formula, symmetry, case, theory, remark, Fermi contact hyperfine parameter a of ¹¹⁵In [MHz], ¹¹⁵In dipolar hyperfine coupling T (A∥ = A_iso + 2T) [MHz]
bixbyite In₂O₃, "Ia3̄, #206", "Mg–F complex (Mg_In–Fᵢ), charge -1, spin 1/2, on the In site with 6 O at a mean 2.18 Å, about C1 symmetry, nucleus: In with 6 O at 2.13 to 2.26 Å, 2.26 Å from the atom with the most spin", PBEsol on HSE06 geometries, "a lower, rearranged state exists; the isotropic part lacks core polarization", -89.8, -2.17
zinc-blende InP, F-43m, "In on P's site, charge +1, spin 3/2, about Td symmetry, nucleus: In with 4 In at 2.84 to 2.85 Å, part of the defect and with the most spin", DD-PBE0 on HSE06 geometries, the isotropic part lacks core polarization, -193, 0.00
InGaZnO₄, "P2/m, #10", "W–vacancy complex (W_In–V_Zn), Ga and Zn ordered in rows, charge 0, spin 1/2, on the In site with 6 O at a mean 2.19 Å, about C1 symmetry, nucleus: In with 6 O at 2.16 to 2.21 Å, 3.48 Å from the atom with the most spin", hybrid DFT (HSE06), "sensitive to the k-mesh; rough, as it's sensitive to the k-mesh; the isotropic part lacks core polarization", 114, 1.87